Computed values

When BaCaTe₄ (P4/nbm) is calculated with r2SCAN + spin-orbit coupling, the valence spin splitting is 0.00 meV, the valence spin splitting coefficient α is 0.00 eV Å, the conduction spin splitting is 0.00 meV and the conduction spin splitting coefficient α is 0.00 eV Å.
We ran r2SCAN + spin-orbit coupling on SrYAuTe3 (Pnma) and found that its valence spin splitting is 0.00 meV, its valence spin splitting coefficient α is 0.00 eV Å, its conduction spin splitting is 0.00 meV and its conduction spin splitting coefficient α is 0.00 eV Å.
When RbSc₃F₁₀ (Pmma) is calculated with r2SCAN + spin-orbit coupling, the valence spin splitting is 0.00 meV, the valence spin splitting coefficient α is 0.00 eV Å, the conduction spin splitting is 0.00 meV and the conduction spin splitting coefficient α is 0.00 eV Å.
When Cs₂LiCuH₄ (Fddd) is calculated with r2SCAN + spin-orbit coupling, the valence spin splitting is 0.00 meV, the valence spin splitting coefficient α is 0.00 eV Å, the conduction spin splitting is 0.00 meV and the conduction spin splitting coefficient α is 0.00 eV Å.